Calculated properties

r²SCAN predicts that Pt at the Mg position in rocksalt MgO (neutral defect with 2 unpaired electrons) has a Pt displacement from the ideal lattice site of 0.00 Å.